Calculated properties

compound; space group; method; remark; hole conductivity effective mass (directional harmonic mean) [m_e]
monoclinic SnCdO3; P2_1/m; DFT-PBEsol; doubtful; 0.713